Q: What does r2SCAN+rVV10 give for a Cl atom (bonded to Si of the surface) of reacted BCl3 (split into CH3BCl2 (with CH3 from the slab, with no bond to the surface) and Cl (on Si)) on a-SiO2 (4.1 Si-CH3/nm²) (0.69 nm⁻² coverage) (remark: one small patch, and a learned potential made the glass; other products may be lower)?
A: The interatomic distance of the Cl-Si bond (adsorbate to substrate) is 2.04 Å and the vertical offset Δz from the highest non-H atom of the pre-adsorption surface is -0.6 Å.

Task: estimate the DD-RSH-CAM result for a Zn interstitial defect (Zn_i) in α-aluminium trifluoride in R-3c (remark: a further charge may be stable; a lower state may be missing; this method missed its lab check).
Answer: maximum stable charge state, q_max 2 e and lowest stable charge state 0.00 e

Q: What does DFT-PBEsol give for N atoms dispersed at random in the lattice interstices of cubic CoSi (cobalt monosilicide) in P2_13 (N_defects/N_sites = 3.1/100)?
A: The typical nearest-neighbour N–N separation is 4.42 Å, the typical separation of N from its nearest Co neighbour is 1.82 Å, the typical separation of N from its nearest Si neighbour is 1.71 Å, the typical nearest-neighbour Co–Co separation is 2.68 Å, the typical separation of Co from its nearest Si neighbour is 2.29 Å and the typical nearest-neighbour Si–Si separation is 2.68 Å.

Task: estimate the LAK on r2SCAN geometries result for an O atom (bonded to 1 Ga and 2 Zn; 3.15 Å from the defect) at an O vacancy holding two H (charge 0; as two H on metals; the missing O was bonded to 3 Ga; nearest metals Ga at 1.6 Å, Ga at 2.0 Å, Ga at 2.1 Å, Ga at 3.5 Å and Ga at 3.5 Å) in amorphous gallium-zinc oxide (5:1 Ga:Zn) (remark: such values missed their lab check; a learned potential made the glass).
Answer: C_Q(¹⁷O) 4.76 MHz

Q: What does DFT (LDA) give for a CuInP2S6-type monolayer of CuInP2S6 at the transition state of uniform reversal with its dipole like the polar form's (the polar form is taken with its dipole pointing up, in an applied vertical field D/ε0, positive upward, atoms held fixed) (remark: not checked against measurements)?
A: The energy relative to its polar form at -2 V/nm is 201.13 meV per 10-atom cell, the energy relative to its polar form at -1 V/nm is 207.70 meV per 10-atom cell, the energy relative to its polar form at -0.4 V/nm is 211.72 meV per 10-atom cell, the energy relative to its polar form at 0 V/nm is 214.43 meV per 10-atom cell, the energy relative to its polar form at 0.4 V/nm is 217.17 meV per 10-atom cell and the energy relative to its polar form at 1 V/nm is 221.33 meV per 10-atom cell.

Q: What does DFT (LDA) give for a 5-layer stack of WSe2 in AbA BcB AbA BcB CbC stacking (site order: bottom to top, uppercase = anion) (remark: not checked against measurements; the LDA lacks long-range dispersion)?
A: The interlayer binding energy per van der Waals gap is 12.69 meV/Å².

Q: What does DD-RSH-CAM give for a Ta interstitial defect (Ta_i) in ferroelectric orthorhombic zirconium(IV) oxide (remark: this charge state isn't settled)?
A: The nearest-neighbor Ta-O distance (charge state +5) is 1.89 Å, the nearest-neighbor Ta-O distance (charge state +4) is 1.92 Å and the nearest-neighbor Ta-O distance (charge state +1) is 2.09 Å.

Q: What does harmonic transition-state theory on r2SCAN+rVV10//rev-vdW-DF2 give for the surface reaction MoO2(CH3)Cl_ads → MoO2Cl_ads + CH3_ads over Mo(321) (remark: the same calculation in rev-vdW-DF2 missed its lab check on barriers; the barrier may be too low, as DFT didn't follow the whole path)?
A: The base-10 logarithm of the forward reaction rate constant in s⁻¹ at 200 °C is 10.1, the base-10 logarithm of the forward reaction rate constant in s⁻¹ at 300 °C is 10.5, the base-10 logarithm of the forward reaction rate constant in s⁻¹ at 400 °C is 10.8 and the log10 of the reverse rate constant in s⁻¹ at 300 °C, per site at unit coverages is 4.9.